First-principles data

Ru8Al3Ge4Si3 [P4mm]
functional: r2SCAN
density: 8.48 g/cm³
cohesive energy: 5.60 eV/atom
states at Fermi level: 0.196 per eV per atom

YInTe$_{2}$ [R$\bar{3}$m, rhombohedral]
functional: r²SCAN+rVV10
density: 5.73 g/cm³
energy above competing phases: 19 meV/atom
cohesive energy: 4.14 eV/atom

AgIn$_{7}$Ge$_{7}$O$_{24}$(SO$_{4}$) [P1, triclinic]
functional: r2SCAN
density: 5.53 g/cm³
energy above competing phases: 55 meV/atom
cohesive energy: 4.61 eV/atom

La$_{12}$Ru$_{36}$Si$_{23}$N [P$\bar{6}$m2, hexagonal]
functional: r2SCAN
density: 8.33 g/cm³
energy above competing phases: 135 meV/atom
cohesive energy: 6.02 eV/atom
states at Fermi level: 0.34 per eV per atom